DFT results

| Formula | System | Theory | Remark | Si 2p3/2 binding energy (referenced to the vacuum level of the adsorbate-free surface, calibrated to one measured line) [eV] | Si 2p3/2 binding energy shift relative to the substrate peak [eV] |
|---|---|---|---|---|---|
| Si(111), with one H on each top Si atom | surface Si atom (bonded to 3 Si, and to F of the adsorbate; 0.1 Å below the adsorbate-free surface's top heavy atom) beside reacted XeF2 (split into Xe (with no bond to the surface), F (on Si) and HF (with H from the slab, with no bond to the surface)), coverage 0.87 per nm² | HSE06 ΔSCF on r2SCAN+rVV10 geometries | its lab check passed, but had no case like this; other products may be lower | 105.29 | 1.23 |